{"formula": "gaseous MoCpH", "case": "name: (cyclopentadienyl)hydridomolybdenum", "xc": "binary-encounter-Bethe (BEB) theory on Hartree-Fock orbitals with an ωB97M-V threshold", "remark": "not checked against measurements; Hartree-Fock's electronic state may differ from DFT's; a ground state's spin is unsure", "Maxwellian electron-impact ionization rate coefficient at Te = 2 eV [m³/s]": 1.1e-15, "Maxwellian electron-impact ionization rate coefficient at Te = 3 eV [m³/s]": 6.4e-15, "Maxwellian electron-impact ionization rate coefficient at Te = 5 eV [m³/s]": 3.1e-14, "Maxwellian electron-impact ionization rate coefficient at Te = 10 eV [m³/s]": 1.3e-13}
{"formula": "gaseous Si(NH2)(NMe2)3", "case": "name: aminotris(dimethylamino)silane", "xc": "binary-encounter-Bethe (BEB) theory on Hartree-Fock orbitals with an ωB97M-V threshold", "remark": "not checked against measurements", "Maxwellian electron-impact ionization rate coefficient at Te = 2 eV [m³/s]": 8.3e-16, "Maxwellian electron-impact ionization rate coefficient at Te = 3 eV [m³/s]": 5.8e-15, "Maxwellian electron-impact ionization rate coefficient at Te = 5 eV [m³/s]": 3.6e-14, "Maxwellian electron-impact ionization rate coefficient at Te = 10 eV [m³/s]": 1.9e-13}
{"formula": "gaseous C2F6", "case": "name: hexafluoroethane", "xc": "binary-encounter-Bethe (BEB) theory on Hartree-Fock orbitals with an ωB97M-V threshold", "remark": "not checked against measurements; its ionization threshold is unsure", "Maxwellian electron-impact ionization rate coefficient at Te = 2 eV [m³/s]": 7e-18, "Maxwellian electron-impact ionization rate coefficient at Te = 3 eV [m³/s]": 1.4e-16, "Maxwellian electron-impact ionization rate coefficient at Te = 5 eV [m³/s]": 2.2e-15, "Maxwellian electron-impact ionization rate coefficient at Te = 10 eV [m³/s]": 2.3e-14}
{"formula": "gaseous IrH(PF3)4", "case": "name: hydridotetrakis(trifluorophosphine)iridium", "xc": "binary-encounter-Bethe (BEB) theory on Hartree-Fock orbitals with an ωB97M-V threshold", "remark": "not checked against measurements; Hartree-Fock's electronic state may differ from DFT's", "Maxwellian electron-impact ionization rate coefficient at Te = 2 eV [m³/s]": 3.2e-16, "Maxwellian electron-impact ionization rate coefficient at Te = 3 eV [m³/s]": 2.4e-15, "Maxwellian electron-impact ionization rate coefficient at Te = 5 eV [m³/s]": 1.7e-14, "Maxwellian electron-impact ionization rate coefficient at Te = 10 eV [m³/s]": 1.1e-13}
{"formula": "gaseous SnCl2(OH2)", "case": "name: aquadichlorotin", "xc": "binary-encounter-Bethe (BEB) theory on Hartree-Fock orbitals with an ωB97M-V threshold", "remark": "not checked against measurements", "Maxwellian electron-impact ionization rate coefficient at Te = 2 eV [m³/s]": 3.4e-16, "Maxwellian electron-impact ionization rate coefficient at Te = 3 eV [m³/s]": 2.8e-15, "Maxwellian electron-impact ionization rate coefficient at Te = 5 eV [m³/s]": 1.8e-14, "Maxwellian electron-impact ionization rate coefficient at Te = 10 eV [m³/s]": 9.1e-14}
{"formula": "gaseous TaF4Cl", "case": "name: chlorotetrafluorotantalum", "xc": "binary-encounter-Bethe (BEB) theory on Hartree-Fock orbitals with an ωB97M-V threshold", "remark": "not checked against measurements; Hartree-Fock's electronic state may differ from DFT's", "Maxwellian electron-impact ionization rate coefficient at Te = 2 eV [m³/s]": 3.2e-17, "Maxwellian electron-impact ionization rate coefficient at Te = 3 eV [m³/s]": 4.7e-16, "Maxwellian electron-impact ionization rate coefficient at Te = 5 eV [m³/s]": 5.1e-15, "Maxwellian electron-impact ionization rate coefficient at Te = 10 eV [m³/s]": 4e-14}
{"formula": "gaseous SnH2Ph", "case": "name: dihydrido(phenyl)tin", "xc": "binary-encounter-Bethe (BEB) theory on Hartree-Fock orbitals with an ωB97M-V threshold", "remark": "not checked against measurements", "Maxwellian electron-impact ionization rate coefficient at Te = 2 eV [m³/s]": 8.9e-16, "Maxwellian electron-impact ionization rate coefficient at Te = 3 eV [m³/s]": 5.5e-15, "Maxwellian electron-impact ionization rate coefficient at Te = 5 eV [m³/s]": 2.9e-14, "Maxwellian electron-impact ionization rate coefficient at Te = 10 eV [m³/s]": 1.3e-13}
{"formula": "gaseous InMeI2", "case": "name: diiodo(methyl)indium", "xc": "binary-encounter-Bethe (BEB) theory on Hartree-Fock orbitals with an ωB97M-V threshold", "remark": "not checked against measurements", "Maxwellian electron-impact ionization rate coefficient at Te = 2 eV [m³/s]": 8.5e-16, "Maxwellian electron-impact ionization rate coefficient at Te = 3 eV [m³/s]": 6.1e-15, "Maxwellian electron-impact ionization rate coefficient at Te = 5 eV [m³/s]": 3.4e-14, "Maxwellian electron-impact ionization rate coefficient at Te = 10 eV [m³/s]": 1.5e-13}
{"formula": "gaseous AlH(NH2)2", "case": "name: diamidohydridoaluminium", "xc": "binary-encounter-Bethe (BEB) theory on Hartree-Fock orbitals with an ωB97M-V threshold", "remark": "not checked against measurements", "Maxwellian electron-impact ionization rate coefficient at Te = 2 eV [m³/s]": 2.5e-16, "Maxwellian electron-impact ionization rate coefficient at Te = 3 eV [m³/s]": 1.9e-15, "Maxwellian electron-impact ionization rate coefficient at Te = 5 eV [m³/s]": 1.2e-14, "Maxwellian electron-impact ionization rate coefficient at Te = 10 eV [m³/s]": 6.1e-14}
{"formula": "gaseous MgBr(NH2)", "case": "name: amidobromomagnesium", "xc": "binary-encounter-Bethe (BEB) theory on Hartree-Fock orbitals with an ωB97M-V threshold", "remark": "not checked against measurements", "Maxwellian electron-impact ionization rate coefficient at Te = 2 eV [m³/s]": 3.9e-16, "Maxwellian electron-impact ionization rate coefficient at Te = 3 eV [m³/s]": 3e-15, "Maxwellian electron-impact ionization rate coefficient at Te = 5 eV [m³/s]": 1.7e-14, "Maxwellian electron-impact ionization rate coefficient at Te = 10 eV [m³/s]": 8e-14}
{"formula": "gaseous LaBr2(NH2)", "case": "name: amidodibromolanthanum", "xc": "binary-encounter-Bethe (BEB) theory on Hartree-Fock orbitals with an ωB97M-V threshold", "remark": "not checked against measurements; Hartree-Fock's electronic state may differ from DFT's", "Maxwellian electron-impact ionization rate coefficient at Te = 2 eV [m³/s]": 6e-16, "Maxwellian electron-impact ionization rate coefficient at Te = 3 eV [m³/s]": 4.7e-15, "Maxwellian electron-impact ionization rate coefficient at Te = 5 eV [m³/s]": 2.8e-14, "Maxwellian electron-impact ionization rate coefficient at Te = 10 eV [m³/s]": 1.3e-13}
{"formula": "gaseous WFCl2", "case": "name: dichlorofluorotungsten", "xc": "binary-encounter-Bethe (BEB) theory on Hartree-Fock orbitals with an ωB97M-V threshold", "remark": "not checked against measurements; Hartree-Fock's electronic state may differ from DFT's", "Maxwellian electron-impact ionization rate coefficient at Te = 2 eV [m³/s]": 2.3e-16, "Maxwellian electron-impact ionization rate coefficient at Te = 3 eV [m³/s]": 1.9e-15, "Maxwellian electron-impact ionization rate coefficient at Te = 5 eV [m³/s]": 1.3e-14, "Maxwellian electron-impact ionization rate coefficient at Te = 10 eV [m³/s]": 7.3e-14}